Calculated properties

When a Bi-for-Sb substitution (next to 1 Al and 3 In) in In3AlPSb3 (space group R3m) (8.33% Bi doping) is calculated with WC, the density of electronic states g(E) within roughly 0.4 eV on either side of the Fermi level is 0.071 states/eV per atom.
We ran r2SCAN on Nb3Mo2CrC2N4 (space group Cm) and found that its density of electronic states g(E) within roughly 0.4 eV on either side of the Fermi level is 0.344 states/eV per atom.
When hP12-WB2 is calculated with r²SCAN+SOC, the density of electronic states g(E) within roughly 0.4 eV on either side of the Fermi level is 0.262 states/eV per atom.
When a C-for-P substitution (5-fold site) in WP2 (space group Cmc2_1) (12.5% C doping) is calculated with MVS, the density of electronic states g(E) within roughly 0.4 eV on either side of the Fermi level is 0.228 states/eV per atom.
When a S-for-Te substitution (site 1 of 2) in Y8BTe4Se3 (space group R-3m) (1-in-8 replacement) is calculated with r2SCAN, the density of electronic states g(E) within roughly 0.4 eV on either side of the Fermi level is 0.344 states/eV per atom.
We ran PBEsol on KMg3ZnBi3 (space group R3m) and found that its density of electronic states g(E) within roughly 0.4 eV on either side of the Fermi level is 0.141 states/eV per atom.
When HfTiMoCo (space group F-43m) is calculated with HISS, the density of electronic states g(E) within roughly 0.4 eV on either side of the Fermi level is 0.433 states/eV per atom.
We ran r2SCAN on a Sb-for-Bi substitution in Pd3Bi2S2 (space group I2_13) (1-in-8 replacement) and found that its density of electronic states g(E) within roughly 0.4 eV on either side of the Fermi level is 0.256 states/eV per atom.
We ran r2SCAN on a F-for-O substitution (next to 3 Hf and 3 Zr) in ordered Hf0.75Zr2.25O (space group R32) (1-in-8 replacement) and found that its density of electronic states g(E) within roughly 0.4 eV on either side of the Fermi level is 0.550 states/eV per atom.
When an O-for-N substitution (3-fold site) in W2N3 (space group P6_3/mmc) (1-in-24 replacement) is calculated with HSE06, the density of electronic states g(E) within roughly 0.4 eV on either side of the Fermi level is 0.245 states/eV per atom.
When the neutral Zr vacancy in Zr2Sn (space group I4/mcm) (cell size N_atoms = 24) is calculated with r2SCAN, the density of electronic states g(E) within roughly 0.4 eV on either side of the Fermi level is 0.621 states/eV per atom.
When HfSeTe (space group Pm) is calculated with HSE06+D3(BJ), the density of electronic states g(E) within roughly 0.4 eV on either side of the Fermi level is 0.060 states/eV per atom.
We ran optB86b-vdW on NiAl5 (space group I4/mcm) and found that its density of electronic states g(E) within roughly 0.4 eV on either side of the Fermi level is 0.285 states/eV per atom.
When a neutral C interstitial in Hf6VSb2 (space group P31m) (27-atom cell) is calculated with HISS, the density of electronic states g(E) within roughly 0.4 eV on either side of the Fermi level is 0.498 states/eV per atom.
We ran TASK on a neutral Pd vacancy (site 1 of 5) in VCrPd14 (space group P4/mmm) (32-atom cell) and found that its density of electronic states g(E) within roughly 0.4 eV on either side of the Fermi level is 1.116 states/eV per atom, its spin polarisation of the electronic states near the Fermi level is 38.45 %, its total magnetic moment per cell is 7.151 μB and its largest single-site spin moment (m_max) is 3.690 μB.
We ran PBEsol on an Au-for-Cu substitution (site 1 of 3) in Ca2Cu4Ga3Si (space group P-4m2) (12.5% Au doping) and found that its density of electronic states g(E) within roughly 0.4 eV on either side of the Fermi level is 0.404 states/eV per atom.
When F substituting for O in CdO (space group Fm-3m) (1 in 16) is calculated with MS-PBEl, the density of electronic states g(E) within roughly 0.4 eV on either side of the Fermi level is 0.036 states/eV per atom.
We ran r2SCAN on Fe substituting for Mg in MgTi2O4 (space group I41/amd) (1 in 4) and found that its density of electronic states g(E) within roughly 0.4 eV on either side of the Fermi level is 0.474 states/eV per atom, its spin polarisation of the electronic states near the Fermi level is -4.00 %, its total magnetic moment per cell is 2.904 μB and its largest single-site spin moment (m_max) is 3.253 μB.
We ran AM05 on LaCo2SiP (space group I4mm) and found that its density of electronic states g(E) within roughly 0.4 eV on either side of the Fermi level is 0.753 states/eV per atom, its spin polarisation of the electronic states near the Fermi level is 11.45 % and its largest single-site spin moment (m_max) is 0.528 μB.
We ran GAM on Au2Bi3 (space group P6_3/mmc) and found that its density of electronic states g(E) within roughly 0.4 eV on either side of the Fermi level is 0.393 states/eV per atom.
We ran OFR2 on a neutral Au-on-Nb antisite in NbAu2 (space group I4/mmm) (27-atom cell) and found that its density of electronic states g(E) within roughly 0.4 eV on either side of the Fermi level is 0.675 states/eV per atom.
We ran PBEsol on Pd3Pt2Ag3 (space group Amm2) and found that its density of electronic states g(E) within roughly 0.4 eV on either side of the Fermi level is 0.819 states/eV per atom and its energy of mixing ΔE_mix (reference states: Pt5Ag3 and Pd5Ag3, both in space group Amm2) is -16.46 meV per atom.
We ran HISS on BaAuGe (space group P6_3/mmc) and found that its density of electronic states g(E) within roughly 0.4 eV on either side of the Fermi level is 0.632 states/eV per atom.
When neutral interstitial Cd in Cs2KCdF6 (space group C2/m) (cell size N_atoms = 30) is calculated with vdW-DF3-opt2, the density of electronic states g(E) within roughly 0.4 eV on either side of the Fermi level is 0.388 states/eV per atom.